## ZnHgGeTe4 [C2, No. 5]
PBEsol results
lattice constant a: 8.400 Å
lattice constant b: 12.07 Å
lattice constant c: 5.932 Å
density: 6.624 g/cm³
mean distance to the nearest neighbour: 2.653 Å
mean distance from Hg to its 4 nearest neighbours: 2.802 Å

## In3Bi3Se8 [R-3m, No. 166], Te_Bi, 1 in 6
r2SCAN results
lattice constant a: 8.487 Å
lattice constant c: 20.44 Å
mean distance from the doped site to its 6 nearest neighbours: 3.021 Å
change in volume per atom: -0.413 %

## gallium phosphide [P42/mnm, No. 136], N_P, 1 in 16
r2SCAN results
lattice constant a: 6.577 Å
lattice constant c: 3.814 Å
mean distance from the doped site to its 4 nearest neighbours: 2.046 Å
change in volume per atom: -3.340 %

## Cd5ZnS2Te4 [P3m1]
r2SCAN results
lattice constant a: 4.420 Å
lattice constant c: 21.73 Å

## indium antimonide-IV [Cmcm, No. 63]
PBEsol results
lattice constant a: 6.032 Å
lattice constant b: 6.145 Å
lattice constant c: 17.64 Å
density: 7.211 g/cm³
mean distance to the nearest neighbour: 2.979 Å
mean distance from In to its 8 nearest neighbours: 3.203 Å
experiment: InSb (F-43m): density 5.77 g/cm³ (300 K)

## AgInHfS4 [Imma, No. 74], Ge_In, 1 in 4
r2SCAN results
lattice constant a: 7.486 Å
lattice constant b: 7.584 Å
lattice constant c: 10.96 Å
mean distance from the doped site to its 6 nearest neighbours: 2.545 Å
change in volume per atom: -1.227 %

## Hf4TiC2N3 [Immm, No. 71], P_C, 1 in 6
r2SCAN results
lattice constant a: 3.233 Å
lattice constant b: 4.578 Å
lattice constant c: 16.15 Å
mean distance from the doped site to its 6 nearest neighbours: 2.436 Å
change in volume per atom: 3.048 %

## GeSi5 [Amm2, No. 38], C_Ge, 1 in 12
r2SCAN results
lattice constant a: 6.343 Å
lattice constant b: 3.837 Å
lattice constant c: 19.90 Å
mean distance from the doped site to its 4 nearest neighbours: 2.030 Å
change in volume per atom: -1.750 %